{"formula": "dissociation of Ta(NH3)I2* into Ta(NH3)I* and I* on N-terminated ε-TaN(10-11)", "xc": "rev-vdW-DF2", "remark": "this method puts whole depositions too far uphill", "ΔE of reaction with adsorbates at infinite separation [eV]": -0.13}
{"formula": "CH3CHCH* → CH2CHCH* + H* on Al/Ir-terminated IrAl(110)", "xc": "r2SCAN+rVV10//rev-vdW-DF2", "remark": "not checked against measurements", "ΔE of reaction with adsorbates at infinite separation [eV]": 0.04}
{"formula": "the reaction Mo(C2H4)F5* → MoF5* + C2H4* on Mo(110)", "xc": "rev-vdW-DF2", "remark": "this method puts whole depositions too far uphill", "ΔE of reaction with adsorbates at infinite separation [eV]": -1.32}
{"formula": "amorphous Si3N4 with 4.3 NH2 and 4.3 NH per nm²", "case": "reaction N-H* + SiMe3(NMe2) → N-SiMe3* + HNMe2 (first ligand exchange), surface supercell of 1.16 nm²", "xc": "rev-vdW-DF2//r2SCAN+rVV10", "remark": "not checked against measurements; its edge-sharing tetrahedra may be unusually reactive; one patch of a glass that a learned potential made", "reaction energy from separated reactants to separated products [eV]": -0.34, "E_rxn with the gaseous product still adsorbed, relative to the separated reactants [eV]": -0.78, "energy of desorption of the gaseous product [eV]": 0.45}
{"formula": "the reaction Ti(NH)Br* → TiBr* + NH* on N/Ti-terminated TiN(100)", "xc": "RPBE//rev-vdW-DF2", "remark": "this method puts whole depositions too far uphill", "ΔE of reaction with adsorbates at infinite separation [eV]": 2.23}
{"formula": "scission of surface-bound Ru(C2H5)(CO)2 into surface-bound Ru(CO)2 and C2H5 on Ru(0001)", "xc": "r2SCAN+rVV10//rev-vdW-DF2", "remark": "this method puts whole depositions too far uphill", "ΔE of reaction with adsorbates at infinite separation [eV]": -0.12}
{"formula": "clean tungsten (110) surface", "case": "reaction Ru(tmm)(CO)3 → Ru(tmm)(CO)2* + CO* (Ru(tmm)(CO)3 = tricarbonyl(trimethylenemethane)ruthenium) at a full inhibitor layer of butanethiol (bound by BuSH → C4H9* + S* + ½ H2; 2.7 per nm²), less one molecule per cell,, supercell area of 1.48 nm²", "xc": "rev-vdW-DF2//r2SCAN+rVV10", "remark": "not checked against measurements; the inhibitors move aside, over an unknown barrier", "reaction energy from the separated reactants to the adsorbed products [eV]": -3.31}
{"formula": "the reaction HCOOH* → COOH* + H* on Ni(111)", "xc": "RPBE//rev-vdW-DF2", "remark": "not checked against measurements", "ΔE of reaction with adsorbates at infinite separation [eV]": -0.18}
{"formula": "reaction CuO(Cp)* → Cu(Cp)* + O* on Cu(111)", "xc": "optB88-vdW//rev-vdW-DF2", "remark": "this method puts whole depositions too far uphill", "ΔE of reaction with adsorbates at infinite separation [eV]": 0.07}
{"formula": "otherwise H-covered Ge(001)-2×1 with its in-plane lattice constant strained by −3.0%", "case": "reaction Cl* + H* → HCl(g) (recombinative desorption) with one atom from each of two neighbouring top atoms that aren't dimerised (GeH-Cl and GeH-H), surface supercell of 2.41 nm²", "xc": "r2SCAN+rVV10", "remark": "not checked against measurements", "reaction energy ΔEr to the isolated products [eV]": 0.51, "ΔE_rxn (adsorbed products, before desorption) [eV]": 0.36, "energy of desorption of the gaseous product [eV]": 0.16}
{"formula": "the reaction IrCp(CO)* → Ir(CO)* + (Cp)* on Si-terminated IrSi(011) (axes b < a < c)", "xc": "rev-vdW-DF2", "remark": "this method puts whole depositions too far uphill", "ΔE of reaction with adsorbates at infinite separation [eV]": -0.11}
{"formula": "H atom transfer from adsorbed C2H6 to the Si-terminated C54-TiSi2(111) surface, leaving C2H5*", "xc": "rev-vdW-DF2", "remark": "not checked against measurements", "ΔE of reaction with adsorbates at infinite separation [eV]": 0.11}
{"formula": "AlN(0001)-2x2 (N adatoms, otherwise H-covered)", "case": "reaction Cl* + H* → HCl(g) (recombinative desorption) at an adatom and the nearest rest atom (N-H and Al-Cl), surface supercell of 1.00 nm²", "xc": "HSE06-D3(BJ)//r2SCAN+rVV10", "remark": "not checked against measurements", "reaction energy ΔEr to the isolated products [eV]": 5.01}
{"formula": "amorphous HfO2 with 6.7 OH per nm²", "case": "reaction O-H* + Hf(MeCp)2Me(OMe) → O-Hf(MeCp)2Me* + MeOH (Hf(MeCp)2Me(OMe) = methoxo(methyl)bis(methylcyclopentadienyl)hafnium) at a full inhibitor layer of bis(dimethylamino)dimethylsilane (bound by SiMe2(NMe2)2 + H* → SiC4H12N* + C2H7N; 1.7 per nm²), 1.19 nm² cell", "xc": "r2SCAN+rVV10", "remark": "not checked against measurements; a product has no bond to the surface, and might desorb; a surface atom is drawn up, over an unknown barrier; one patch of a glass that a learned potential made", "reaction energy from the separated reactants to the adsorbed products [eV]": 0.64, "reaction energy from the separated reactants to the separated products [eV]": 1.72}
{"formula": "a-TiO2 slab with 4.1 surface OH per nm²", "case": "reaction O-H* + Ru(acac)3 → O-Ru(acac)2* + Hacac (Ru(acac)3 = tris(acetylacetonato)ruthenium), supercell area of 1.46 nm²", "xc": "r2SCAN+rVV10", "remark": "not checked against measurements; one patch of a glass that a learned potential made", "reaction energy from the separated reactants to the adsorbed products [eV]": -1.32, "reaction energy from the separated reactants to the separated products [eV]": 0.54, "ΔEr for non-interacting reactants going to non-interacting products, with the surface annealed [eV]": -0.48, "energy required to desorb the gaseous product [eV]": 1.86}
{"formula": "reaction C2H6* → 2 CH3* on Si-terminated ZrSi2(021) (axes c < a < b)", "xc": "RPBE//rev-vdW-DF2", "remark": "not checked against measurements", "ΔE of reaction with adsorbates at infinite separation [eV]": -0.78}
{"formula": "dried amorphous SiO2 with 1.4 × 10¹⁴ free OH/cm² and strained, exposed surface Si", "case": "reaction Si3H8 → SiH2(SiH3)* + SiH3* (opening one of the surface's Si-O bonds), supercell area of 1.45 nm²", "xc": "ωB97M-V//r2SCAN+rVV10", "remark": "not checked against measurements; one patch of a glass that a learned potential made; the slab has a lower form", "reaction energy from the separated reactants to the adsorbed products [eV]": -1.47}
{"formula": "2×1-reconstructed Si0.5Ge0.5(100) surface, one Cl per dimer atom", "case": "etch step (*Ge)(*Si)SiCl2 + HCl(g) → (*Si)SiCl3 + *GeH (HCl breaking the Si-Ge back bond; once the site has reacted with 1 HCl), cell area 1.22 nm²", "xc": "rev-vdW-DF2//r2SCAN+rVV10", "remark": "not checked against measurements; includes the strain of a crowded layer; one random arrangement of the alloy; other bonds change too", "reaction energy with the separated reactants as the zero of energy [eV]": 0.61}
{"formula": "the reaction Ir(MeCp)* → Ir* + (MeCp)* on Ir(111)", "xc": "rev-vdW-DF2", "remark": "this method puts whole depositions too far uphill", "ΔE of reaction with adsorbates at infinite separation [eV]": 0.68}
{"formula": "Si(111) with one H on each top Si atom", "case": "etch step Cl(g) → Cl (on the site's own Si), with the surface's Si-Si (the named bond) parted (the first reaction of Cl• near the Si-Si back bond of (*Si)2SiCl2; once the site has reacted with 1 HCl), cell area 1.15 nm²", "xc": "HSE06-D3(BJ)//r2SCAN+rVV10", "remark": "not checked against measurements; the path was followed in a higher electronic state; without the halogen atom's spin-orbit coupling", "reaction energy with the separated reactants as the zero of energy [eV]": -1.69}
{"formula": "the reaction Rh(acac)2* + O* → Rh(acac)* + CH3C(O)2CHC(CH3)O* on Rh(211)", "case": "acac: acetylacetonate", "xc": "optB88-vdW//rev-vdW-DF2", "remark": "this method puts whole depositions too far uphill", "ΔE of reaction with adsorbates at infinite separation [eV]": 0.51}
{"formula": "the reaction Me-amd* → CH3NC(CH3)NCH2* + H* on Al/Sc-terminated Al3Sc(111)", "case": "Me-amd: N,N'-dimethylacetamidinate", "xc": "optB88-vdW//rev-vdW-DF2", "remark": "not checked against measurements", "ΔE of reaction with adsorbates at infinite separation [eV]": -0.05}
{"formula": "SiBrCl(ads) → SiBr(ads) + Cl(ads) on Si-terminated tetragonal WSi2(112)", "xc": "optB88-vdW//rev-vdW-DF2", "remark": "not checked against measurements", "ΔE of reaction with adsorbates at infinite separation [eV]": -0.27}
{"formula": "amorphous Y2Si2O7", "case": "reaction Y-O + H2O → Y-OH + H-O of one molecule with one Y-O bond, mean over 3 typical bonds", "xc": "PBE0-D3(BJ) on r2SCAN+rVV10 geometries", "remark": "the same calculation in r2SCAN+rVV10 missed its lab check on reaction energies; a learned potential made the glass; the search is unsure in glasses with a metal; many such bonds gave no path; at some sites the attacked bond doesn't fully break", "reaction energy relative to the gas-phase molecule and the pristine glass (negative = exothermic) [eV]": 0.17}